Computed values

Calculations on Cu2V7S12 (P-1) with r2SCAN yield an E_f of -1.1 eV atom⁻¹.

With HSE06, we obtain for MnVSbO6 (Pbcn) a calculated E_gap of 2.1 eV.

With r2SCAN, we obtain for V15Ru (Pm-3m, #221) a Bader partial charge averaged over V sites of 0.12 e and a Bader partial charge averaged over Ru sites of -1.82 e.

Calculations on AgAu4Zn5 (P4/mmm, #123) with r2SCAN yield an Au–Zn nearest-neighbor distance of 2.71 angstrom and an Ag–Zn nearest-neighbor distance of 2.74 angstrom.

Calculations on RbBaPaSe4 (I4mm) with r²SCAN+rVV10 yield an effective mass of holes in the a–b plane of 0.97 mₑ and a hole mass parallel to the c-axis of 0.52 mₑ.

With r2SCAN, we obtain for Ti2Fe2RhIrAl2 (P-4m2, #115) a Bader partial charge averaged over Ti sites of 1.48 e, a Bader partial charge averaged over Fe sites of -0.81 e, a Bader partial charge averaged over Rh sites of -2.34 e, a Bader partial charge averaged over Ir sites of -2.89 e and a Bader partial charge averaged over Al sites of 1.94 e.

With r²SCAN+rVV10, we obtain for Ba2Au3ZnSb4 (P-4m2, #115) an E_f of -0.7 eV atom⁻¹.

With r2SCAN, we obtain for Al2CO (P-4m2, #115) a bulk modulus B of 164 GPa.

With r²SCAN shifted to the HSE06 gap+SOC, we obtain for TlBiSnS3 (P2_1/m, #11) a refractive index n (λ → ∞) of 3.81, an electronic dielectric constant of 14.5, an optical constant n at 589 nm of 4.35, an optical birefringence (λ → ∞) of 0.300, a Δn at 589 nm of 0.299 and an energy at which direct absorption first reaches 1 per micrometre of 1.08 eV.

Calculations on K2Os3NbO12 (C2, #5) with HSE06 yield a calculated E_gap of 1.1 eV.

Calculations on CsAg2InCl6 (R3, #146) with r²SCAN+rVV10 yield a principal component of the electric field gradient at the cesium site of 8.28 ×10²¹ V/m², a Cs-site field-gradient asymmetry parameter of 0.00, a Cs quadrupolar coupling constant CQ (absolute value) of 0.686 MHz, a maximum cesium nuclear quadrupole resonance (NQR) frequency of 0.147 MHz, a principal component of the electric field gradient at the indium site of -1.45 ×10²¹ V/m² and an In-site field-gradient asymmetry parameter of 0.00.

Calculations on ScHfRu2 (Fm-3m, #225) with r2SCAN yield a shear modulus G of 88.1 GPa, a Young's modulus of 228 GPa, a Poisson ratio (ν) of 0.29, a density of 10.7 g/cm³, an incompressibility K of 184 GPa and a universal anisotropy index A^U of 0.39.